crystal & system & method & workfunction [eV] \\
\hline
(111) Cu3Au-type Ir3V surface & slab thickness = 8.8 Å & rev-vdW-DF2 & 5.61 \\